Nb3VO8 (Pm, #6) by SevenNet-l3i5 (machine-learned potential) (remark: doubtful: the cell and its end members may not have kept one structure) => energy of mixing ΔE_mix (reference states: VO2 and NbO2, both in space group Pnma) -97.42 meV/atom